We ran PBEsol on Ta3Pt3Ge2Si (P-6) and found that its V/N is 15.6 Å³ per atom.